Within SevenNet-l3i5+D3(BJ) (machine-learned potential), Ba2 O6 Sn1 Zr1 (Fm-3m) is found to have an energy of formation of -2.85 eV/atom. Within LDA, As1 H1 Te3 (R-3) (at p = 2 GPa) is found to have a calculated band gap of 0.00 eV. ordered Sn₀.₅Ge₀.₂₅Si₀.₂₅O₂ (I-4) ((100) biaxial strain, ε∥ = +1.5%, ε⊥ = 0) was studied in PET-OMat-S (machine-learned potential), where its energy relative to the unstrained cell equals 4.751 meV/atom and its mean in-plane stress, positive in tension equals 4.570 GPa. Within PW91, rock-salt hafnium nitride (Fm-3m) is found to have a bulk modulus of 273 GPa. As measured, it has a bulk modulus of 306 GPa (rock salt). rhombohedral LaAlO3 (R-3c) (+0.8% biaxial strain in the (0001) plane) was studied in optB88-vdW, where its mean electron mass equals 0.94 m_e. Within PBE, ZnTe (zinc telluride) is found to have a shear modulus (Hill average) of 22.45 GPa, a Young's modulus (Hill average) of 57.70 GPa, an elastic constant C11 of 64.48 GPa, an elastic constant C12 of 34.83 GPa and an elastic constant C44 of 29.65 GPa. Experimentally, ZnTe (F-43m) has a shear modulus of 23.5 GPa, a Young's modulus of 60 GPa (polycrystal, 298 K), a C11 of 71.34 GPa (cubic, single crystal, 298 K, constant E), a C12 of 40.78 GPa (cubic, single crystal, 298 K, constant E) and a C44 of 31.3 GPa (B3, single crystal, 295 K). Nb3MoSi4 (Pm) was studied in PBE, where its energy of formation equals -0.48 eV/atom. A two-dimensional crystal of S4 Se2 Sn3 (under an in-plane biaxial strain of +0.5%) was studied in HSE06@PBE (remark: doubtful), where its electron affinity equals 4.86 eV.